Calculated properties

formula, space group, system, functional, "smallest direct quasiparticle gap from G0W0 on top of HSE06, including SOC [eV]", G0W0+SOC offset of the lowest direct gap above the band gap (HSE06 starting point) [eV]
W2NCl9, P21/c, start: HSE06, G0W0 from HSE06 (with r²SCAN's spin-orbit coupling added), 3.15, 0.00